PET-OMAD-S (machine-learned potential) predicts that CsNa3I4 (Pm-3m) (remark: doubtful: the cell and its end members may not have kept one structure) has a mixing energy relative to NaI and CsI in the Fm3̄m structure of 101.4 meV per atom.